Crystal  Space group  Method  Mixing energy relative to CuHg2GaTe3S and CuHg2GaSe3S in the Cm structure [meV/atom]
CuGaHg2SSeTe2  P1, no. 1  DFT-LDA  1.151